Calculated properties

SnIn2ZnO6 (R3) was studied in PBEsol+D3, where its electron band mass equals 0.16 m₀.
Within HSE06, ScBaGeF (P4/nmm) (remark: doubtful) is found to have an electron band mass of 1.18 m₀.
Zn2Be2MgSe5 (R3m) was studied in TASK, where its electron band mass equals 0.23 m₀.
Within mBEEF, ordered NaSn0.5Ge0.5Cl3 (R3) is found to have an electron band mass of 1.26 m₀.
SnHf2SiO8 (C2/m) was studied in PBEsol, where its electron band mass equals 0.39 m₀.
Within PBEsol, TiLa2SnO6 (P2_1/c) is found to have an electron band mass of 0.69 m₀.
CdSiS3 (R-3) was studied in r2SCAN+D3(BJ), where its electron band mass equals 0.56 m₀.
Within PBEsol, Cd5MgS4Se2 (Cm) is found to have an electron band mass of 0.12 m₀.
Within LDA, Al4BAs3P2 (R3m) is found to have an electron band mass of 0.14 m₀.
BiBaLi (P6_3/mmc) was studied in PBEsol, where its electron band mass equals 0.31 m₀.
Within PBEsol, IrCo3Sb4Te4 (R3) (remark: doubtful: the gap is so narrow that the bands may be inverted) is found to have an electron band mass of 1.06 m₀.
silver metaborate (I-42d) was studied in PBEsol, where its electron band mass equals 0.48 m₀.
Within PBEsol, SnGaAl3As2Se (Cm) is found to have an electron band mass of 0.09 m₀.
Al2CaTe4 (I422) was studied in HSE06, where its electron band mass equals 0.28 m₀.
KIBr2 (R-3m) was studied in PBEsol, where its electron band mass equals 0.69 m₀.
HgSrCs2Cl6 (Fm-3m) was studied in r2SCAN, where its electron band mass equals 0.47 m₀.